First-principles data

crystal	symmetry	method	result
Gd3Ru	Pnma	DFT-r2SCAN	density 8.69 g/cm³; energy above the lowest-energy combination of other phases -1 meV per atom; E_coh per atom 4.82 eV atom⁻¹; DOS at the Fermi level 0.78 per eV per atom
orthorhombic TaSF3	Immm, no. 71	r²SCAN+rVV10	density 4.92 g/cm³; energy above the lowest-energy combination of other phases 127 meV per atom; E_coh per atom 5.50 eV atom⁻¹
tetragonal LiZr2Si2	P4/mbm, no. 127	DFT-PBE	density 4.64 g/cm³; E_coh per atom 5.29 eV atom⁻¹; DOS at the Fermi level 0.29 per eV per atom
NaZnAuS2	Pccm	DFT-HSE06	theoretical bandgap 3.08 eV